DFT results

[DFT-r2SCAN] PtPdIn (C2/m), +5.4% shear strain between [010] and [001] (remark: without LO-TO splitting): highest Γ-point phonon frequency = 189 1/cm